Calculated properties

[r²SCAN+rVV10] polar tetragonal (P4mm) KNbO3(001) slab between the (001) faces of two short-circuited platinum electrodes, slab of 16 cation planes, NbO2 and KO terminating the bottom and top, fcc Pt strained to fit the film, sharp single-domain model, upward P after spontaneous reversal of the starting downward P, planes indexed from the interface with negative polarization bound charge (remark: not checked against measurements): mean Bader charge per cation in cation plane 1 = 2.65 e, mean Bader charge per cation in cation plane 2 = 0.84 e, mean Bader charge per cation in cation plane 3 = 2.84 e, mean Bader charge per cation in cation plane 4 = 0.83 e, mean Bader charge per cation in cation plane 5 = 2.84 e, mean Bader charge per cation in cation plane 6 = 0.83 e
[r²SCAN+rVV10] short-circuited TiN(111)/Pca2_1-Hf0.5Zr0.5O2(001)/TiN(111) heterostructure with each electrode terminated by its Ti plane, 8 cation planes thick, ordered alloy, rock-salt TiN strained to fit the film, abrupt single-domain model, polarization counted from cubic fluorite, with Al in place of the metal of the electrode's first plane at its top interface, polarized toward the top interface, planes counted from the interface that the polarization points away from (remark: not checked against measurements; the film became distorted at an interface): mean Bader charge per cation in cation plane 1 = 2.18 e, mean Bader charge per cation in cation plane 2 = 2.67 e, mean Bader charge per cation in cation plane 3 = 2.67 e, mean Bader charge per cation in cation plane 4 = 2.67 e, mean Bader charge per cation in cation plane 5 = 2.67 e, mean Bader charge per cation in cation plane 6 = 2.62 e
[r²SCAN+rVV10] short-circuited RuO2(100)/Pca2_1-Hf0.5Zr0.5O2(001)/RuO2(100) heterostructure with each electrode terminated by its O plane, 8 cation planes thick, ordered alloy, rutile RuO2 strained to fit the film, abrupt single-domain model, polarization counted from cubic fluorite, with 1/2 N added for each outermost cation at its top interface, polarized toward the top interface, planes counted from the interface that the polarization points away from (remark: not checked against measurements): mean Bader charge per cation in cation plane 1 = 2.66 e, mean Bader charge per cation in cation plane 2 = 2.67 e, mean Bader charge per cation in cation plane 3 = 2.67 e, mean Bader charge per cation in cation plane 4 = 2.67 e, mean Bader charge per cation in cation plane 5 = 2.67 e, mean Bader charge per cation in cation plane 6 = 2.67 e
[r²SCAN+rVV10] short-circuited capacitor of tetragonal P4mm KNbO3(001) with TiN(001) electrodes, 16 cation planes thick, ending in NbO2 below and KO above, rock-salt TiN strained to fit the film, started as one domain, polarized away from the top interface, planes counted from the interface that the polarization points away from (remark: not checked against measurements; the electrode is strained by up to 6.0%): mean Bader charge per cation in cation plane 1 = 0.80 e, mean Bader charge per cation in cation plane 2 = 2.76 e, mean Bader charge per cation in cation plane 3 = 0.83 e, mean Bader charge per cation in cation plane 4 = 2.82 e, mean Bader charge per cation in cation plane 5 = 0.83 e, mean Bader charge per cation in cation plane 6 = 2.83 e
[r²SCAN+rVV10] shorted capacitor of tetragonal (P42/nmc) HfO2 (100) between O-ended RuO2(100) electrodes, 8 cation planes thick, clamped to the polar phase's lattice, pseudocubic indices, fourfold axis in the plane along the polar phase's long axis, rutile RuO2 strained to fit the film, abrupt single-domain model, planes counted from an interface, mean of both sides (remark: not checked against measurements; the film's middle turned polar; an electrode reconstructed): mean Bader charge per cation in cation plane 1 = 2.63 e, mean Bader charge per cation in cation plane 2 = 2.65 e, mean Bader charge per cation in cation plane 3 = 2.65 e, mean Bader charge per cation in cation plane 4 = 2.65 e
[r²SCAN+rVV10] shorted MIM capacitor with a wurtzite Al0.67Sc0.33N(0001) dielectric and Mo(110) electrodes, 8 cation planes thick, ordered alloy with zigzag chains of the rarer cation, bcc Mo strained to fit the film, abrupt single-domain model, polarized from bottom to top, with one N vacancy in the layer of cation plane 7 from the bottom, one per 83 Å², neutral cell, planes counted from the interface that the polarization points away from (remark: not checked against measurements): mean Bader charge per cation in cation plane 1 = 2.18 e, mean Bader charge per cation in cation plane 2 = 2.23 e, mean Bader charge per cation in cation plane 3 = 2.23 e, mean Bader charge per cation in cation plane 4 = 2.23 e, mean Bader charge per cation in cation plane 5 = 2.23 e, mean Bader charge per cation in cation plane 6 = 2.22 e
[r²SCAN+rVV10] capacitor at V = 0 (film: wurtzite Al0.67Sc0.33N (0001), both electrodes: TiN (111) with Ti termination), 8 cation planes thick, ordered alloy with zigzag chains of the rarer cation, rock-salt TiN strained to fit the film, abrupt single-domain model, polarized from bottom to top, with one added N atom in the layer of cation plane 3 from the bottom, one per 55 Å², neutral cell, planes counted from the interface that the polarization points away from (remark: not checked against measurements; the electrode is strained by up to 5.6%): mean Bader charge per cation in cation plane 1 = 2.16 e, mean Bader charge per cation in cation plane 2 = 2.23 e, mean Bader charge per cation in cation plane 3 = 2.23 e, mean Bader charge per cation in cation plane 4 = 2.23 e, mean Bader charge per cation in cation plane 5 = 2.23 e, mean Bader charge per cation in cation plane 6 = 2.23 e
[r²SCAN+rVV10] slab of hexagonal wurtzite AlN(0001) in contact on both sides with the (0001) surface of short-circuited ruthenium electrodes, 16 cation planes thick, hcp Ru strained to fit the film, abrupt single-domain model, planes counted from the interface that the polarization points away from (remark: not checked against measurements): mean Bader charge per cation in cation plane 1 = 2.39 e, mean Bader charge per cation in cation plane 2 = 2.40 e, mean Bader charge per cation in cation plane 3 = 2.40 e, mean Bader charge per cation in cation plane 4 = 2.40 e, mean Bader charge per cation in cation plane 5 = 2.40 e, mean Bader charge per cation in cation plane 6 = 2.40 e